Relaxed structures from a DFT study of these cases:
- an O vacancy with added 2 H near the interface of amorphous HfO2 on amorphous SiO2
- an O vacancy near the interface of amorphous HfO2 on amorphous SiO2

They can include metastable forms and reference structures, such as a clean host or a free molecule. Learned potentials proposed many of the starting structures, and made any amorphous part.

A periodic cell (H2Hf40O149Si35), relaxed in HSE06:
226
Lattice="11 0 0 0 11 0 0 0 24.3671" pbc="T T T"
O 7.047 3.689 0.13
Si 8.003 2.373 0.21
Hf 8.039 7.362 0.164
Hf 3.336 10.777 0.21
O 1.21 3.278 0.566
O 0.814 8.766 0.576
O 7.033 1.257 0.938
Hf 4.34 7.618 0.883
O 9.322 2.799 1.09
Hf 10.6 4.628 1.143
O 6.252 8.039 1.22
O 1.677 0.278 1.281
O 9.026 8.71 1.414
Hf 10.85 10.435 1.413
O 8.737 5.833 1.498
Hf 7.271 10.088 1.486
O 3.482 9.301 1.849
O 4.012 0.909 1.858
O 9.018 0.14 1.992
Hf 2.26 2.117 2.061
O 0.668 5.862 2.281
O 4.17 3.392 2.524
O 3.46 6.723 2.464
Hf 5.662 1.964 2.7
O 0.163 1.357 2.908
O 5.845 10.806 2.931
O 7.389 3.014 2.98
O 0.207 9.125 3.001
Hf 9.248 1.877 3.111
O 9.83 4.122 3.222
Hf 7.92 4.965 3.219
Hf 1.635 7.623 3.215
O 7.546 9.148 3.314
O 1.507 3.442 3.401
Hf 9.339 8.292 3.418
Hf 3.736 10.464 3.482
O 6.002 5.514 3.626
Hf 4.032 5.108 3.671
O 2.559 1.019 3.905
Hf 0.404 4.976 4.32
O 8.355 6.674 4.332
O 8.186 0.595 4.37
O 10.928 7.093 4.395
O 2.767 8.764 4.437
O 5.362 1.698 4.628
O 2.208 5.977 4.576
Hf 6.674 10.113 4.851
Hf 1.131 1.962 4.985
O 10.011 2.317 5.163
O 4.684 10.179 5.205
O 3.903 3.898 5.314
O 9.3 9.085 5.32
O 7.666 4.432 5.429
O 6.154 8.184 5.45
O 4.498 6.298 5.558
O 0.297 0.16 5.7
Hf 6.566 6.238 5.682
O 1.294 3.869 5.808
O 10.198 5.287 6.013
Hf 9.212 0.336 6.082
Hf 4.127 8.375 6.117
Hf 9.846 7.287 6.21
Hf 4.463 2.211 6.336
O 2.442 1.645 6.604
Hf 9.1 3.614 6.566
Hf 2.769 5.151 6.574
O 7.312 10.655 6.695
O 8.067 6.784 7.055
O 0.476 8.028 7.121
O 8.393 1.833 7.153
Hf 0.827 10.069 7.246
O 2.779 9.71 7.335
O 3.173 7.015 7.439
O 4.899 0.569 7.526
O 5.932 2.888 7.585
O 9.813 10.32 7.772
O 3.443 3.686 7.925
O 5.085 8.751 7.88
O 0.022 3.047 8.002
O 1.273 5.501 8.016
O 5.848 5.768 8.07
Hf 6.778 0.984 8.226
Hf 1.843 2.246 8.486
O 8.823 4.258 8.466
O 0.902 0.464 8.692
Hf 1.689 7.404 8.78
Hf 7.803 6.03 8.944
Hf 4.034 10.336 8.928
Hf 5.131 4.005 9.23
Hf 10.837 4.628 9.225
O 9.805 6.494 9.239
Hf 4.915 7.366 9.31
O 3.337 1.274 9.493
O 8.446 1.121 9.65
O 3.198 8.481 9.646
O 0.439 8.935 9.567
O 6.104 10.452 9.578
Hf 10.108 10.817 9.739
O 6.948 7.604 9.784
O 3.815 5.784 9.918
O 5.983 2.205 10.037
O 6.894 4.62 10.182
O 1.402 3.534 10.269
O 1.081 6.261 10.473
Hf 7.979 2.899 10.592
O 9.076 9.277 10.644
O 9.85 3.688 10.88
Hf 10.41 7.674 10.867
O 4.002 3.635 10.992
Hf 7.064 9.355 10.973
O 10.861 0.908 11.15
O 3.889 10.577 11.239
O 5.139 8.333 11.255
Hf 4.185 1.664 11.382
Hf 2.604 5.066 11.427
Hf 0.292 2.628 11.89
O 8.968 6.636 11.869
Si 4.186 9.292 12.166
O 7.343 10.87 12.17
O 2.405 1.922 12.392
O 7.851 2.41 12.449
O 0.366 7.862 12.547
O 5.427 1.551 12.881
O 7.243 8.184 12.95
Si 6.984 1.167 13.048
O 1.02 4.364 12.951
O 3.46 5.902 13.001
O 2.951 8.648 12.977
Si 8.39 7.048 13.294
O 5.206 9.727 13.381
O 1.779 10.772 13.739
Si 1.819 1.359 13.834
O 0.337 1.961 13.789
O 7.729 5.851 14.144
Si 0.043 7.581 14.088
Si 6.153 8.655 14.117
O 9.646 4.126 14.293
O 9.447 7.808 14.261
Si 2.252 9.347 14.272
Si 0.24 4.545 14.408
Si 4.289 6.062 14.367
O 5.344 7.307 14.401
O 7.37 0.899 14.591
O 5.033 4.639 14.601
O 0.382 6.125 14.641
O 0.981 8.591 14.904
O 2.774 1.826 15.025
Si 8.409 4.766 15.145
O 7.035 9.339 15.274
O 3.275 9.508 15.52
O 7.205 3.844 15.745
O 3.453 6.346 15.747
O 0.774 3.9 15.788
Si 7.484 10.84 15.783
Si 5.594 3.981 15.973
O 4.902 2.565 16.313
O 9.138 5.458 16.408
O 8.977 10.95 16.415
Si 3.429 1.944 16.497
H 1.246 10.532 16.569
O 0.112 1.528 16.821
O 6.441 0.19 16.95
Si 2.614 10.15 16.873
Si 0.831 2.971 17.102
O 3.473 0.495 17.205
O 5.122 4.951 17.2
Si 4.193 6.289 17.195
O 2.417 2.83 17.405
Si 9.857 0.752 17.509
O 5.234 7.501 17.484
Si 8.914 5.813 17.958
O 7.605 6.69 18.084
O 2.566 9.076 18.054
H 4.634 9.774 18.106
Si 5.918 10.384 18.238
O 9.025 1.917 18.292
O 0.089 3.538 18.439
O 3.095 6.466 18.371
O 10.176 6.641 18.509
Si 6.421 7.604 18.586
O 6.918 9.138 18.594
O 10.347 10.71 18.651
O 8.672 4.47 18.814
Si 9.626 3.207 19.081
Si 2.651 7.862 19.096
O 5.931 0.405 19.475
O 1.226 7.646 19.752
Si 10.68 7.289 19.891
O 5.952 7.112 20.061
Si 9.862 10.267 20.135
O 9.883 8.659 20.23
O 3.682 8.334 20.259
O 8.378 10.806 20.436
Si 6.973 0.552 20.675
O 9.634 2.948 20.692
O 7.172 2.129 20.865
O 10.482 6.215 21.092
Si 4.783 7.51 21.112
O 10.861 10.934 21.22
Si 8.338 2.89 21.668
O 4.007 6.219 21.688
O 6.285 10.929 21.986
O 7.79 4.352 22.063
O 5.451 8.437 22.28
O 0.991 1.89 22.599
O 1.008 7.544 22.639
Si 0.419 0.359 22.662
Si 10.653 6.599 22.66
O 2.59 4.118 22.77
O 5.195 4.184 22.75
Si 3.882 5.126 22.888
Si 6.151 9.714 23.004
O 1.722 10.309 22.955
O 8.55 2.072 23.067
O 9.392 7.44 23.14
Si 6.675 4.625 23.214
Si 1.971 2.816 23.512
O 6.738 6.151 23.637
Si 1.585 8.712 23.555
O 10.778 5.353 23.695
O 3.183 8.64 23.838
O 7.522 9.353 23.785
O 10.462 0.072 23.896
O 3.102 1.816 24.103
O 3.896 5.94 24.271
O 5.277 10.261 24.27

A periodic cell (H2Hf40O149Si35, charge +3, net moment 1 μB), relaxed in HSE06:
226
Lattice="11 0 0 0 11 0 0 0 24.3671" pbc="T T T"
O 7.011 3.701 0.034
Si 7.926 2.357 0.133
Hf 7.98 7.332 0.118
O 0.454 8.76 0.214
Hf 3.317 10.797 0.191
O 1.147 3.218 0.593
O 6.937 1.252 0.855
Hf 4.279 7.599 0.887
O 9.245 2.788 1.015
Hf 10.521 4.586 1.09
O 1.63 0.165 1.206
O 6.212 7.984 1.157
O 8.98 8.745 1.338
Hf 7.207 10.079 1.429
Hf 10.728 10.523 1.408
O 8.695 5.843 1.468
O 3.931 0.883 1.857
O 3.461 9.264 1.868
O 8.897 0.171 1.965
Hf 2.139 2.029 2.086
O 0.625 5.762 2.276
O 4.084 3.364 2.52
O 3.411 6.679 2.466
O 0.079 1.289 2.73
Hf 5.599 1.955 2.66
O 0.221 9.018 2.798
O 7.334 2.991 2.937
O 5.817 10.795 2.89
Hf 9.18 1.889 3.097
O 9.774 4.076 3.171
Hf 7.862 4.956 3.2
O 7.516 9.119 3.249
Hf 1.648 7.583 3.286
Hf 9.307 8.246 3.349
O 1.447 3.317 3.544
Hf 3.722 10.426 3.489
O 5.96 5.487 3.621
Hf 4.005 5.064 3.672
O 2.438 0.898 3.883
Hf 0.342 4.929 4.274
O 8.343 6.652 4.28
O 8.172 0.588 4.362
O 10.918 7.077 4.357
O 2.755 8.734 4.473
O 5.288 1.683 4.583
O 2.168 5.887 4.602
Hf 6.683 10.082 4.817
Hf 1.134 1.851 5.08
O 10.037 2.292 5.115
O 9.292 9.065 5.234
O 4.696 10.158 5.197
O 3.848 3.874 5.322
O 7.656 4.417 5.386
O 6.164 8.158 5.448
O 4.479 6.287 5.563
O 0.289 0.082 5.717
Hf 6.56 6.215 5.717
O 1.269 3.815 5.922
O 10.196 5.27 5.949
Hf 9.205 0.286 6.075
Hf 4.158 8.378 6.148
Hf 9.869 7.295 6.168
Hf 4.493 2.199 6.341
Hf 9.091 3.594 6.527
O 2.479 1.605 6.614
Hf 2.835 5.188 6.613
O 7.305 10.64 6.665
O 8.109 6.778 7.026
O 8.438 1.808 7.142
O 0.494 8.015 7.089
Hf 0.814 10.048 7.328
O 2.771 9.68 7.399
O 4.913 0.564 7.535
O 3.245 7.011 7.487
O 5.975 2.878 7.566
O 0.132 3.159 7.723
O 9.784 10.274 7.772
O 3.482 3.676 7.922
O 5.12 8.75 7.892
O 1.304 5.536 7.991
O 5.901 5.767 8.013
Hf 6.799 0.968 8.221
O 8.905 4.269 8.417
Hf 1.918 2.238 8.522
O 0.809 0.567 8.677
Hf 1.73 7.435 8.778
Hf 7.852 6.043 8.922
Hf 4.086 10.309 8.959
Hf 5.172 3.997 9.233
Hf 10.866 4.674 9.193
O 9.848 6.5 9.26
Hf 4.955 7.351 9.329
O 3.346 1.237 9.495
O 0.49 8.974 9.514
O 8.463 1.148 9.634
O 6.15 10.444 9.575
O 3.246 8.459 9.683
O 6.987 7.59 9.784
Hf 10.073 10.845 9.75
O 3.89 5.746 9.908
O 6 2.204 10.035
O 6.944 4.621 10.142
O 1.397 3.506 10.193
O 1.128 6.27 10.459
Hf 8.005 2.906 10.604
O 9.111 9.264 10.639
O 9.894 3.665 10.817
Hf 10.486 7.711 10.897
O 4.002 3.605 10.975
Hf 7.101 9.344 10.992
O 10.846 0.871 11.191
O 3.946 10.565 11.245
O 5.181 8.318 11.276
Hf 4.225 1.646 11.399
Hf 2.642 5.058 11.425
Hf 0.318 2.598 11.885
O 9.09 6.656 11.898
O 7.406 10.908 12.119
Si 4.244 9.293 12.197
O 2.411 1.87 12.361
O 7.883 2.444 12.461
O 0.438 7.985 12.566
O 5.469 1.552 12.889
O 1.067 4.353 12.916
O 3.521 5.922 12.95
Si 7.032 1.175 13.032
O 7.344 8.21 12.955
O 3.023 8.716 13.07
Si 8.498 7.079 13.315
O 5.316 9.737 13.365
O 0.37 1.957 13.784
Si 1.877 1.421 13.866
O 1.956 10.848 14.028
O 7.767 5.89 14.115
Si 0.156 7.65 14.114
Si 6.229 8.64 14.108
O 9.687 4.183 14.267
Si 4.337 6.064 14.326
O 9.547 7.835 14.295
Si 0.287 4.583 14.38
O 5.402 7.301 14.379
Si 2.404 9.379 14.43
O 7.436 0.874 14.565
O 5.053 4.629 14.58
O 0.489 6.159 14.58
O 2.846 2.095 14.952
O 1.111 8.609 14.992
Si 8.434 4.8 15.112
O 7.083 9.317 15.302
O 3.545 9.442 15.59
O 7.237 3.868 15.72
O 3.462 6.35 15.683
Si 7.64 10.809 15.728
O 0.769 3.926 15.775
Si 5.629 3.993 15.954
O 9.152 10.905 16.292
Si 3.43 2.057 16.446
O 4.965 2.567 16.362
O 9.108 5.542 16.375
O 0.277 1.494 16.811
O 6.683 0.176 16.986
O 3.352 0.588 17.105
Si 0.871 3.002 17.087
Si 3.651 10.002 17.101
O 5.117 4.963 17.177
Si 4.14 6.265 17.151
Si 9.976 0.733 17.417
O 2.466 2.945 17.398
O 5.175 7.486 17.489
Si 8.881 5.839 17.929
O 2.638 9.16 18.025
Si 5.786 10.277 17.954
O 9.065 1.897 18.123
O 7.609 6.781 18.139
O 3.014 6.484 18.296
O 0.076 3.539 18.406
O 10.164 6.629 18.478
Si 6.319 7.528 18.643
O 10.394 10.7 18.599
O 8.629 4.453 18.721
O 6.582 9.133 18.76
H 5.553 1.347 19.025
Si 9.59 3.186 18.97
Si 2.614 7.89 19.031
O 5.754 0.439 19.298
O 1.176 7.735 19.68
Si 10.645 7.31 19.841
Si 9.825 10.265 20.041
O 5.864 6.962 20.087
O 3.656 8.305 20.216
O 9.826 8.665 20.197
O 8.282 10.754 20.185
Si 6.916 0.43 20.584
O 9.507 2.85 20.57
O 7.033 2.004 20.779
O 10.413 6.24 21.05
Si 4.676 7.413 21.098
O 10.672 10.985 21.208
Si 8.227 2.807 21.556
O 3.833 6.16 21.641
O 6.156 10.686 21.757
O 7.665 4.267 21.898
O 5.305 8.3 22.32
O 1.085 7.439 22.533
Si 0.318 0.393 22.616
O 0.917 1.907 22.569
Si 10.693 6.529 22.611
O 5.121 4.189 22.705
O 2.507 4.106 22.806
O 1.626 10.309 22.803
Si 3.796 5.104 22.872
Si 6.068 9.592 22.933
O 8.428 2.016 22.971
Si 6.626 4.6 23.099
O 9.583 7.478 23.294
Si 1.54 8.733 23.339
Si 1.898 2.792 23.517
O 6.806 6.138 23.459
O 10.767 5.261 23.615
O 7.466 9.285 23.678
O 10.399 0.14 23.889
O 3.035 8.683 23.907
O 3.042 1.778 24.058
O 3.873 5.959 24.232
O 5.242 10.228 24.188
H 10.611 8.323 24.268
